[r2SCAN+rVV10] BaTiSe2S [P4/mmm]: (ρλ)_max (worst transport axis) = 79.2 ×10⁻¹⁶ Ω m²
[r2SCAN] Y3Ni2Sn4 [C2/m]: (ρλ)_max (worst transport axis) = 48.4 ×10⁻¹⁶ Ω m²
[r2SCAN] LaIr2Sb2 [P4/nmm]: (ρλ)_max (worst transport axis) = 26.0 ×10⁻¹⁶ Ω m², current spin polarisation P = 14 %
[r2SCAN] Mg2Pd3Si [Cmmm]: (ρλ)_max (worst transport axis) = 12.0 ×10⁻¹⁶ Ω m²
[r2SCAN+rVV10] SrAgSb2 [P4/nmm]: (ρλ)_max (worst transport axis) = 37.4 ×10⁻¹⁶ Ω m²
[r2SCAN] CaAgAu [C2/m]: (ρλ)_max (worst transport axis) = 23.2 ×10⁻¹⁶ Ω m²
[r2SCAN] Pt6ZnGa8 [R-3]: (ρλ)_max (worst transport axis) = 21.7 ×10⁻¹⁶ Ω m²
[r2SCAN] ScFe6Ge6 [P6/mmm]: (ρλ)_max (worst transport axis) = 27.1 ×10⁻¹⁶ Ω m²
[r2SCAN] ZrNiRhSi2 [I-4m2]: (ρλ)_max (worst transport axis) = 20.3 ×10⁻¹⁶ Ω m²
[r2SCAN] CaCu4As2 [R-3m]: (ρλ)_max (worst transport axis) = 34.2 ×10⁻¹⁶ Ω m²
[r2SCAN] Er2Mg3Ru [P4/mmm]: (ρλ)_max (worst transport axis) = 17.0 ×10⁻¹⁶ Ω m²
[r2SCAN] Y4Ni3Ag [Pmm2]: (ρλ)_max (worst transport axis) = 34.2 ×10⁻¹⁶ Ω m²
[r2SCAN] Er2CoSi2 [C2/m]: (ρλ)_max (worst transport axis) = 94.6 ×10⁻¹⁶ Ω m², current spin polarisation P = 17 %
[r2SCAN] Sr2PtCuP2 [P-6m2]: (ρλ)_max (worst transport axis) = 421 ×10⁻¹⁶ Ω m²
[r2SCAN] MgCu3Al2 [P4/mmm]: (ρλ)_max (worst transport axis) = 12.5 ×10⁻¹⁶ Ω m²
[r2SCAN] Rh2CoAl [P4/mmm]: (ρλ)_max (worst transport axis) = 22.6 ×10⁻¹⁶ Ω m², current spin polarisation P = 38 %